Computed values

tetragonal RbLiCaTe₂ (No. 119) by r²SCAN -> directional harmonic mean hole mass ⟨1/mh*⟩⁻¹ 1.115 m₀
K2PbSeTe (P21/m) by r²SCAN -> directional harmonic mean hole mass ⟨1/mh*⟩⁻¹ 0.710 m₀